Simulation summary

LDA (VWN) gives In₁₂Mn (Im3̄) (pressure: 1 GPa) a density of electronic states g(E) within roughly 0.4 eV on either side of the Fermi level of 0.530 states/eV per atom, a near-E_F spin polarization of -19.58 % and a highest spin moment of any atom of 3.611 μ_B.
GGA-PBEsol gives Sn3Hf3C4Ge2 (P3m1) (at 1 GPa) a density of electronic states g(E) within roughly 0.4 eV on either side of the Fermi level of 0.324 states/eV per atom.